Simulation summary

aqueous-phase [Cu(HO<sub>2</sub>)(OH)(H<sub>2</sub>O)<sub>3</sub>], square pyramidal, doublet, ligand bound by 1 O, protonated at O; ligand, in any protonation state: peroxide
functional: ωB97M-V/SMD//B3LYP-D4 with 12 explicit outer waters
total intrinsic atomic orbital charge on the outer waters: -0.05 e

gaseous RuO2Br2, name: dibromodioxoruthenium
functional: B2GP-PLYP-D3(BJ)//ωB97X-D3(BJ)
remark: not checked against measurements
vertical electron affinity: 2.39 eV
adiabatic electron affinity: 2.89 eV
anion vertical detachment energy: 2.81 eV

cleavage of iodine from surface-bound SiH<sub>3</sub>I, with SiH<sub>3</sub> and I both staying adsorbed, on C54-TiSi<sub>2</sub>(111) terminated by silicon
functional: harmonic transition-state theory on optB88-vdW//rev-vdW-DF2
remark: the same calculation in rev-vdW-DF2 missed its lab check on barriers; a pose with a barely broken bond is lower; it probably has a faster way to split
log10 of the forward rate constant in s⁻¹ (200 °C): 8.8
log10 of the forward rate constant in s⁻¹ (300 °C): 9.4
log10 of the forward rate constant in s⁻¹ (400 °C): 9.8

clean molybdenum (110) surface, MoCl5 adsorbed on a full inhibitor layer of tris(dimethylamino)(methyl)silane (bound by SiMe(NMe2)3 → SiC5H15N2* + C2H6N*; 1.3 per nm²), less one molecule per cell,, 1.54 nm² cell
functional: transition-state theory on rev-vdW-DF2//r2SCAN+rVV10
remark: not checked against measurements; its electronic state is in doubt; with estimated vibrations
Arrhenius activation energy of molecular desorption (400 °C): 6.57 eV
log10 of the rate constant of molecular desorption in s⁻¹ (250 °C): -45.3
log10 of the rate constant of molecular desorption in s⁻¹ (400 °C): -31.2
log10 of the rate constant of molecular desorption in s⁻¹ (550 °C): -22.2

an isolated pair of neutral Ca and Bi atoms, lowest electronic state found, head-on collision, by centre-of-mass energy
functional: scalar-relativistic Hartree-Fock
remark: not checked against measurements
distance of closest approach (at 300 eV): 0.909 Å
distance of closest approach (at 1000 eV): 0.651 Å
distance of closest approach (at 3000 eV): 0.4567 Å

Mg-doped wurtzite Al<sub>0.75</sub>Sc<sub>0.25</sub>N with 6.25% cation substitution and compensating N vacancies on 2.08% of N sites, stress-free, one quasi-random Al33Sc12Mg3N47 cell, uniform polarization reversal through the layered hexagonal structure
functional: r2SCAN
remark: the same calculation in r2SCAN+rVV10 missed its lab check; real films switch at far lower fields
intrinsic coercive field from the path's steepest slope (forward): 16.9 MV/cm
intrinsic coercive field from the path's steepest slope (backward): 13.6 MV/cm

quartz (silica) in P3<sub>2</sub>21, nearest-neighbor K<sub>i</sub>–C<sub>Si</sub> pair, charge 0, C1 symmetry, local vibrational mode: the highest of 3, mainly a stretch of O-C
functional: RPBE at r2SCAN's lattice
remark: its lab check passed, but had no case like this
harmonic wavenumber: 1320 cm-1

InP in F-43m, perfect 60° dislocation, Burgers vector 1/2⟨110⟩, line along ⟨110⟩, glide plane (111), core structure: glide set, with a 5/7 ring and a single period, dipole array with cores 20 Å apart
functional: HSE06 on r2SCAN geometries
remark: not checked against measurements
line energy (core and elastic parts, mean of the In and P cores): 0.841 eV/Å